We ran r2SCAN+U on Li2CaTiO4 [#7] and found that its theoretical density is 2.75 g cm⁻³ and its energy above the convex hull of competing phases is 62 meV atom⁻¹. We ran DFT (r2SCAN) on CsSrI3 [Cmcm] and found that its theoretical density is 4.11 g cm⁻³, its energy above the convex hull of competing phases is -18 meV atom⁻¹ and its E_coh is 3.17 eV/atom. When CsSrI3 (Cmcm) is measured, the density is 4.25 g/cm³ (single crystal, Eu-doped). We ran r2SCAN+rVV10 on BeNiI [P4/nmm] and found that its theoretical density is 5.10 g cm⁻³, its E_coh is 3.22 eV/atom and its DOS(EF) is 0.54 per eV per atom. When LiAuGeO4 [#15] is calculated with DFT (r2SCAN), the theoretical density is 6.60 g cm⁻³, the energy above the convex hull of competing phases is 45 meV atom⁻¹ and the E_coh is 4.21 eV/atom. We ran DFT (r2SCAN) on CuWO4 [#4] and found that its theoretical density is 7.59 g cm⁻³, its energy above the convex hull of competing phases is 86 meV atom⁻¹ and its E_coh is 5.58 eV/atom. In the lab, CuWO4 (P-1) shows a density of 7.5 g/cm³ (298 K). When RbSb(BO3)2 [#166] is calculated with DFT (r2SCAN), the theoretical density is 4.09 g cm⁻³, the energy above the convex hull of competing phases is 46 meV atom⁻¹ and the E_coh is 5.43 eV/atom. When Li5Ge [#164] is calculated with DFT (r2SCAN), the theoretical density is 1.86 g cm⁻³, the energy above the convex hull of competing phases is 27 meV atom⁻¹, the E_coh is 2.22 eV/atom and the DOS(EF) is 0.40 per eV per atom. We ran DFT (r2SCAN) on Na2NiF4 [P21/c] and found that its theoretical density is 3.46 g cm⁻³, its energy above the convex hull of competing phases is 19 meV atom⁻¹ and its E_coh is 4.14 eV/atom. We ran DFT-PBE on PdCl2 [#58] and found that its theoretical density is 3.04 g cm⁻³, its energy above the convex hull of competing phases is 26 meV atom⁻¹ and its E_coh is 2.70 eV/atom. When PdCl2 (phase not stated) is measured, the cohesive energy is 2.83 eV per atom (heats of formation). When PdCl2 (rhombic, Pnnm) is measured, the density is 4 g/cm³. We ran DFT-PBE on Sc8Rh7 [#221] and found that its theoretical density is 6.69 g cm⁻³, its energy above the convex hull of competing phases is 37 meV atom⁻¹, its E_coh is 5.78 eV/atom and its DOS(EF) is 0.63 per eV per atom. When Y3Cu4Si4 [#71] is calculated with DFT (r2SCAN), the theoretical density is 5.71 g cm⁻³, the energy above the convex hull of competing phases is 13 meV atom⁻¹, the E_coh is 4.91 eV/atom and the DOS(EF) is 0.20 per eV per atom. We ran DFT-PBE on Mn6Co7 [#166] and found that its theoretical density is 7.90 g cm⁻³, its energy above the convex hull of competing phases is 83 meV atom⁻¹, its E_coh is 4.44 eV/atom and its DOS(EF) is 1.02 per eV per atom. When Fe4V3O13 [#160] is calculated with r2SCAN+U, the theoretical density is 3.39 g cm⁻³ and the energy above the convex hull of competing phases is 147 meV atom⁻¹. When LiOH·H2O [#1] is calculated with r2SCAN+rVV10, the theoretical density is 1.57 g cm⁻³, the energy above the convex hull of competing phases is 52 meV atom⁻¹ and the E_coh is 3.72 eV/atom. Experiment gives LiOH(H2O) (monoclinic, C2/m) a density of 1.51 g/cm³. We ran DFT (r2SCAN) on CuInGaO4 [#160] and found that its theoretical density is 6.42 g cm⁻³, its energy above the convex hull of competing phases is 76 meV atom⁻¹, its E_coh is 4.48 eV/atom and its DOS(EF) is 0.10 per eV per atom. When MnFeGaO4 [Imma] is calculated with DFT (r2SCAN), the theoretical density is 5.45 g cm⁻³, the energy above the convex hull of competing phases is 17 meV atom⁻¹ and the E_coh is 5.07 eV/atom. We ran DFT-PBE on NaGdF4 [#141] and found that its theoretical density is 5.01 g cm⁻³, its energy above the convex hull of competing phases is -35 meV atom⁻¹ and its E_coh is 5.20 eV/atom. When BeCO3 [#135] is calculated with DFT (r2SCAN), the theoretical density is 2.23 g cm⁻³, the energy above the convex hull of competing phases is 12 meV atom⁻¹ and the E_coh is 6.04 eV/atom. When CsRb2Bi [#216] is calculated with r2SCAN+rVV10, the theoretical density is 4.58 g cm⁻³, the energy above the convex hull of competing phases is 52 meV atom⁻¹ and the E_coh is 1.71 eV/atom. We ran DFT (r2SCAN) on LiMnVO4 [#63] and found that its theoretical density is 3.76 g cm⁻³, its energy above the convex hull of competing phases is -10 meV atom⁻¹ and its E_coh is 5.42 eV/atom. We ran r2SCAN+U on Fe7O10 [Cm] and found that its theoretical density is 4.92 g cm⁻³ and its energy above the convex hull of competing phases is 88 meV atom⁻¹. When CaCd3O4 [Cmmm] is calculated with DFT (r2SCAN), the theoretical density is 6.95 g cm⁻³, the energy above the convex hull of competing phases is 2 meV atom⁻¹ and the E_coh is 3.84 eV/atom. We ran r2SCAN+U on Cs3Fe2Cl9 [#164] and found that its theoretical density is 3.43 g cm⁻³. When TaMn3Al2 [#139] is calculated with DFT (r2SCAN), the theoretical density is 7.61 g cm⁻³, the energy above the convex hull of competing phases is 21 meV atom⁻¹, the E_coh is 4.39 eV/atom and the DOS(EF) is 0.37 per eV per atom.